gas-phase reaction SnH2(C2H4) → SnH2 + C2H4 by a collision-limit estimate on r²SCAN-D4//PBE0-D3(BJ) (remark: not checked against measurements) → upper-limit estimate of log10(k_∞ / s⁻¹) at T = 200 °C 9.1, upper-limit estimate of log10(k_∞ / s⁻¹) at T = 300 °C 10.4, upper-limit estimate of log10(k_∞ / s⁻¹) at T = 400 °C 11.3